ordered W<sub>0.5</sub>Mo<sub>0.5</sub>Te<sub>2</sub> (No. 187) | rev-vdW-DF2 | length of lattice vector a 3.535 angstrom | c-axis length 14.08 angstrom
ceria (CeO2) (Fm-3m) | DFT-PBEsol | length of lattice vector a 5.398 angstrom | mass density 7.269 g/cm^3 | ⟨d<sub>NN</sub>⟩ 2.337 angstrom | minimum nearest-neighbour distance 2.337 angstrom [experimental value: a = 5.41 Å (fluorite, X-ray diffraction), density 7.3 g/cm³ (approximate)]